CCSD(T)//ωB97X-D3(BJ) predicts that the gas-phase dissociative ionization e⁻ + HfF4(NCMe) → HfF3(NCMe) + F⁺ + 2 e⁻ (NCMe: acetonitrile) (remark: not checked against measurements) has a 0 K thermochemical threshold energy of 23.86 eV.
r²SCAN-D4//ωB97X-D3(BJ) gives the gas-phase dissociative electron attachment e⁻ + SbCl2(NEtMe) → SbCl2⁻ + NEtMe (remark: not checked against measurements; a ground state's spin is unsure) a 0 K thermochemical threshold energy of 0.43 eV.
PBE0-D3(BJ)//ωB97X-D3(BJ) predicts that the gas-phase ion-pair formation e⁻ + TeH(hmds) → TeH⁻ + hmds⁺ (rearranged) + e⁻ (hmds: bis(trimethylsilyl)amido) (remark: not checked against measurements) has a 0 K thermochemical threshold energy of 5.89 eV.
PBE0-D3(BJ)//ωB97X-D3(BJ) gives the gas-phase dissociative ionization e⁻ + P(iPr)3 → P(iPr)2 + iPr⁺ + 2 e⁻ (remark: not checked against measurements) a 0 K thermochemical threshold energy of 9.98 eV.
PBE0-D3(BJ)//ωB97X-D3(BJ) predicts that the gas-phase dissociative electron attachment e⁻ + Y(NEtMe)2(OH) → Y(NEtMe)(OH)⁻ + NEtMe (remark: not checked against measurements) has a 0 K thermochemical threshold energy of 2.70 eV.
CCSD(T)//ωB97X-D3(BJ) predicts that the gas-phase dissociative electron attachment e⁻ + PMe2(OiPr) → PMe2 + OiPr⁻ (remark: not checked against measurements) has a 0 K thermochemical threshold energy of 1.92 eV.
B2GP-PLYP-D3(BJ)//ωB97X-D3(BJ) predicts that the gas-phase ion-pair formation e⁻ + VEt3(OH) → VEt3⁺ (rearranged) + OH⁻ + e⁻ (remark: not checked against measurements; spin-contaminated) has a 0 K thermochemical threshold energy of 8.90 eV.
B2GP-PLYP-D3(BJ)//ωB97X-D3(BJ) predicts that the gas-phase dissociative electron attachment e⁻ + AlMe3(AsH3) → AlMe2(AsH3)⁻ (as loosely held pieces) + CH3 (remark: not checked against measurements; another form is lower in this method) has a 0 K thermochemical threshold energy of 2.89 eV.